DFT results

the study of adsorption in HSE06 (starting from r2SCAN's structures) run on Ag2BaTe2 [#62], (210) surface plane finished: HSE06 adsorption energy of CO = -0.25 eV
the study of adsorption in HSE06 (starting from r2SCAN+rVV10's structures) run on Al2Te5 [C2/m], (20-1) surface finished: HSE06 adsorption energy of CO = 0.01 eV
the study of adsorption in HSE06 (starting from r2SCAN's structures) run on chalcopyrite SnBeP2, (110) surface plane finished: HSE06 adsorption energy of CO = -0.56 eV
the study of adsorption in HSE06 (starting from r2SCAN's structures) run on InK3P2 [#72], (010) surface plane finished: HSE06 adsorption energy of CO = -0.19 eV
the study of adsorption in HSE06 (starting from r2SCAN's structures) run on NbNiLiO4 [#95], (110) surface plane finished: HSE06 adsorption energy of CO = -0.37 eV, HSE06 adsorption energy of H2O = -0.65 eV, HSE06-calculated ΔΔE_ads(CO − H2O) = 0.28 eV
the study of adsorption in HSE06 (starting from r2SCAN+rVV10's structures) run on Bi2O2Se (bismuth oxyselenide) [#139], (001) surface plane finished: HSE06 adsorption energy of CO = -0.10 eV
the study of adsorption in HSE06 (starting from r2SCAN+rVV10's structures) run on ordered Bi2Te2.5S0.5 [#8], (010) surface plane finished: HSE06 adsorption energy of CO = -0.05 eV
the study of adsorption in HSE06 (starting from r2SCAN+rVV10's structures) run on In3PS3 [#31], (100) surface plane finished: HSE06 adsorption energy of CO = -0.30 eV